DFT results

| Formula | Symmetry | Case | Method | Result |
|---|---|---|---|---|
| CoPt2Ni8 | C2/m, #12 | - | HISS | electronic DOS in a window of about ±0.4 eV centered on the Fermi energy 0.267 states/eV per atom; electron spin polarization in an energy window around EF -22.18 %; maximum spin magnetic moment on a single atom 1.960 Bohr magnetons |
| U3Si | I4/mcm | +3.6% biaxial strain in the (100) plane, other dimensions held | r²SCAN | electronic DOS in a window of about ±0.2 eV centered on the Fermi energy 2.038 states/eV per atom; total energy per atom referenced to zero strain 50.73 meV per atom; average of the two in-plane principal stresses (tension taken as positive) 10.86 GPa |